DFT results

formula, space group, system, functional, remark, Seebeck coefficient S at T = 600 K and doping concentration 1e+18 cm⁻³ [μV K⁻¹], Seebeck coefficient S at T = 600 K and doping concentration 1e+19 cm⁻³ [μV K⁻¹], Seebeck coefficient S at T = 600 K and doping concentration 1e+20 cm⁻³ [μV K⁻¹], Seebeck coefficient S at T = 600 K and doping concentration 1e+21 cm⁻³ [μV K⁻¹]
Sr2MgAsP, Cmc21, holes, r2SCAN+SOC, -, 586, 389, 207, 84
monoclinic MgB12C2, -, hole carriers, HSE06+SOC, -, 678, 480, 287, 121
GaMg2AgTe4, I-42m, CB electrons, HSE06+SOC, -, -468, -285, -143, -59
YLaO2Te, I4mm, CB electrons, r2SCAN+SOC, -, -754, -556, -356, -151
HoNbO4, C2/c, holes, HSE06, -, 733, 535, 340, 170
ZnHgS2, I-42d, hole carriers, HSE06+SOC, -, 659, 462, 271, 111
cooperite (platinum monosulfide), -, CB electrons, HSE06+SOC, -, -590, -393, -208, -83
calcium titanium oxide, Imma, CB electrons, r2SCAN+SOC, -, -703, -505, -313, -148
Sc2O2Se, P63/mmc, CB electrons, r2SCAN+SOC, -, -616, -418, -226, -76
BeZnSi2N4, I-4, hole carriers, r2SCAN+SOC, -, 830, 632, 435, 250
strontium thioaluminate, Cccm, hole carriers, r2SCAN+SOC, -, 727, 528, 331, 143
AlYS3, Pnma, CB electrons, HSE06+SOC, -, -707, -508, -313, -134
half-Heusler zirconium nickel tin, F-43m, CB electrons, r2SCAN+SOC, "The undoped crystal's own electrons and holes change the coefficient by 10 μV/K or more up to 10¹⁸ per cm³ at 600 K and up to 10¹⁹ at 900 K, and the second set's often at heavier doping and lower temperature too. Those values hang on the gap, and on giving electrons and holes the same relaxation time. HSE06 gives these bands a gap of 0.58 eV", -440, -449, -259, -95
Cu4CaAs2, R-3m, CB electrons, r2SCAN+SOC, "The undoped crystal's own electrons and holes change the coefficient by 10 μV/K or more up to 10²¹ per cm³ at 300 K, up to 10²¹ at 600 K and up to 10²¹ at 900 K, and the second set's often at heavier doping and lower temperature too. Those values hang on the overlap, and on giving electrons and holes the same relaxation time. r2SCAN can close a real gap. HSE06 gives these bands no gap", -18, -18, -18, -13
RbCaH3, Pm-3m, electrons, HSE06+SOC, -, -588, -391, -201, -64
silver sulphite, P21/c, hole carriers, r2SCAN+SOC, -, 716, 518, 321, 139